{"compound": "D011 nickel trialuminide(011)", "system": "non-spin-polarized", "method": "DFT (r2SCAN)", "electron work function [eV]": 4.5}
{"compound": "Fe13Ge2(1-21)", "space_group": "No. 2", "method": "DFT-PBEsol", "electron work function [eV]": 4.9}
{"compound": "FeCo3Ge(100)", "space_group": "No. 63", "method": "DFT (r2SCAN)", "electron work function [eV]": 4.7}
{"compound": "Ca5Sb3O", "space_group": "I4/mcm", "system": "(100) surface", "method": "DFT (r2SCAN)", "electron work function [eV]": 2.4}
{"compound": "HfZr2Rh3(110)", "space_group": "No. 71", "method": "DFT (r2SCAN)", "electron work function [eV]": 3.9}
{"compound": "Fe3Ir4(31-1)", "space_group": "No. 12", "method": "DFT (r2SCAN)", "electron work function [eV]": 5.1}
{"compound": "RaPd3P2", "space_group": "C2/m", "system": "(001) surface", "method": "DFT (r2SCAN)", "electron work function [eV]": 1.6}
{"compound": "Nb2Co3Ga(11-22)", "space_group": "No. 194", "method": "DFT (r2SCAN)", "electron work function [eV]": 4.3}